Computed values

formula & case & method & remark & result \\
\hline
non-crystalline SiO$_2$ with 4.1 surface OH groups per square nanometer & inhibitor layer of acetic acid (bound by AcOH + OH* → C2H3O2* + H2O), slab cell with a surface area of 1.45 nm² & optB88-vdW//r2SCAN+rVV10 & r2SCAN+rVV10 missed its lab check on layers' densities and losses; one patch of a glass that a learned potential made; the slab has a lower form & saturation density of molecules, until sites are exhausted or further molecules bind over 0.5 eV more weakly than the first 3.4 molecules per nm² \\
WZ AlN(0001) between (0001)-oriented ruthenium plates with no voltage across them & 10 cation planes thick, hcp Ru strained to fit the film, abrupt single-domain model, planes counted from the interface that the polarization points away from & r2SCAN+rVV10 & not checked against measurements & out-of-plane polar cation–anion displacement δ$_z$ in cation plane 7 0.59 Å; out-of-plane polar cation–anion displacement δ$_z$ in cation plane 8 0.59 Å; out-of-plane polar cation–anion displacement δ$_z$ in cation plane 9 0.59 Å; out-of-plane polar cation–anion displacement δ$_z$ in cation plane 10 0.63 Å \\